First-principles data

1. CdTi2Se4 in Fd-3m, double counting: fixed, bands: r2scan, kelvin: 600: r2SCAN+DMFT at 600 K with a fixed double counting, paramagnetic band gap of the paramagnetic state from DMFT 0.0 eV, largest long-time local moment (z component, paramagnetic DMFT) 0.90 μB
2. rhombohedral ZnRh₂SiS₆ in R3̄m: r2SCAN+rVV10 mean atomic volume 17.3 Å³/atom